With r²SCAN+SOC, we obtain for ScIn2Al2N5 (#8) an effective mass of electrons of 0.28 mₑ.